Simulation summary

| crystal | symmetry | case | theory | remark | calculated band gap [eV] | measured |
|---|---|---|---|---|---|---|
| ZnHg2Cd2Se3S2 | #8 | - | AM05 | - | 0.23 | - |
| CsHBr2 | #140 | [110]–[001] shear strain: +1.5% | rSCAN | - | 5.01 | - |
| V2La2Si3 | #12 | - | vdW-DF | - | 0.00 | - |
| AlZr3N | #63 | under uniaxial strain of +1% in the [010] direction | HSE06 | - | 0.00 | - |
| MnKRbF6 | #216 | moments at tetrahedral angles | HSE06 | - | 5.73 | - |
| NiBaSe2O8 | #148 | - | PBE0 | - | 5.80 | - |
| MgSnSi2O7 | C2 | - | sX-LDA | - | 5.27 | - |
| C22H12S2 | #4 | - | rMS-RPBEl | - | 1.63 | - |
| Hg2PoTe | #123 | under uniaxial strain of +2% in the [110] direction | HSE12 | - | 0.00 | - |
| RhPt2AlGa | Cmmm | +1.2% biaxial strain in the (100) plane | r2SCAN | - | 0.00 | - |
| CoTi3Hf3SeS | #174 | +1.6% equibiaxial strain in (0001) | LDA+SOC | - | 0.00 | - |
| Mg2Si2SbPAs2 | C2 | on the lattice of Cd2Si2SbPAs2 | WC | - | 0.99 | - |
| Al2Au2Cd2Sr | #166 | - | PBEsol | - | 0.00 | - |
| wolframite TaInO4 | - | -1% equibiaxial strain in (001) | HSE06 | - | 5.37 | - |
| MgLa2ZrO6 | R-3 | - | M06-HF | - | 13.31 | - |
| Ca4Zn2N2BiSb | #123 | [001]–[110] shear strain: +3% | HSE06 | - | 0.00 | - |
| TiMnO3 | R3c | at 10 GPa | LDA+U | - | 2.01 | - |
| Ni5PtCoPd3 | #6 | -1.5% equibiaxial strain in (001) | PBEsol | - | 0.00 | - |
| AgCo | #166 | +1.6% (0001) biaxial strain, out-of-plane dimension fixed | PBEsol+DMFT | - | 0.00 | - |
| TaNbC2 | P-6m2 | at 10 GPa | PBEsol+DMFT | - | 0.00 | - |
| Mo3TaSe6Te2 | #8 | under uniaxial strain of -1% in the [100] direction | HSE06+D3(BJ) | - | 0.00 | - |
| Si4SO7 | #146 | - | HSE06 | - | 3.97 | - |
| TaN | #189 | [1-100]–[11-20] shear strain: +1.2% | mBEEF | - | 0.00 | unstrained TaN (ε, hexagonal, P-62m): band gap = 0 eV (a metal, no gap) |
| Pd12TiSc3 | #164 | - | r2SCAN | - | 0.00 | - |
| Fe3Pd2Co3 | #156 | - | HSE12s | - | 0.00 | - |
| BeCd5Se4Te2 | #156 | - | TPSSh | - | 0.93 | - |
| VNaBr6 | #216 | - | r2SCAN | - | 0.34 | - |
| SnCd3Se3Te | #38 | at the lattice parameters of Pb3SnSe3Te | N12 | doubtful: so small a gap may close between the k-points | 0.07 | - |
| Mg3HfTi2Ag6 | Cmmm | -1% uniaxial strain along [100] | PBEsol+DMFT | - | 0.00 | - |
| Sn3Br2I4 | P-3m1 | - | r²SCAN+rVV10 | - | 1.87 | - |
| AlCo3U2 | #194 | - | PBEsol | - | 0.00 | - |
| Si3O4 | P21/c | - | N12 | - | 0.50 | - |